Calculated properties

ωB97X-D3(BJ) predicts that the entrance-channel complex of the gas-phase RhCl3 + H2S → RhH(SH)Cl3 oxidative addition (singlet spin state) has a S-H distance (bond that the reaction breaks) of 1.35 Å, a S-H Mayer bond order (bond that the reaction breaks) of 0.94, a Rh-S distance (bond that the reaction forms) of 2.18 Å, a Rh-S Mayer bond order (bond that the reaction forms) of 0.97, a Rh-H distance (bond that the reaction forms) of 2.78 Å and a Rh-H Mayer bond order (bond that the reaction forms) of 0.00.

ωB97X-D3(BJ) predicts that the gas-phase oxidative insertion of Rh(Me-amd)(CO)2 into H2S to form RhH(Me-amd)(SH)(CO)2 (Me-amd: N,N'-dimethylacetamidinate) (remark: a species has a lower, rearranged form) has a S-H distance (broken bond, in the product) of 2.80 Å, a S-H Mayer bond order (broken bond, in the product) of 0.03, a Rh-S distance (new bond in the product) of 2.35 Å, a Rh-S Mayer bond order (new bond in the product) of 0.94, a Rh-H distance (new bond in the product) of 1.56 Å and a Rh-H Mayer bond order (new bond in the product) of 0.87.

ωB97X-D3(BJ) predicts that the entrance-channel complex of the gas-phase RhCl(CO)2 + H2S → RhH(SH)Cl(CO)2 oxidative addition (singlet spin state) has a S-H distance (bond that the reaction breaks) of 1.35 Å, a S-H Mayer bond order (bond that the reaction breaks) of 0.94, a Rh-S distance (bond that the reaction forms) of 2.39 Å, a Rh-S Mayer bond order (bond that the reaction forms) of 0.56, a Rh-H distance (bond that the reaction forms) of 2.85 Å and a Rh-H Mayer bond order (bond that the reaction forms) of 0.00.

ωB97X-D3(BJ) gives the entrance-channel complex of the gas-phase Ru(CO)3 + H2S → RuH(SH)(CO)3 oxidative addition (singlet spin state) a S-H distance (bond that the reaction breaks) of 1.34 Å, a S-H Mayer bond order (bond that the reaction breaks) of 0.95, a Ru-S distance (bond that the reaction forms) of 2.41 Å, a Ru-S Mayer bond order (bond that the reaction forms) of 0.50, a Ru-H distance (bond that the reaction forms) of 3.05 Å and a Ru-H Mayer bond order (bond that the reaction forms) of 0.00.

ωB97X-D3(BJ) gives the transition state of the gas-phase oxidative addition RhCl(PF3) + H2S → RhH(SH)Cl(PF3) (singlet path) a S-H distance (breaking bond) of 1.70 Å, a S-H Mayer bond order (breaking bond) of 0.42, a Rh-S distance (forming bond) of 2.31 Å, a Rh-S Mayer bond order (forming bond) of 0.82, a Rh-H distance (forming bond) of 1.59 Å and a Rh-H Mayer bond order (forming bond) of 0.58.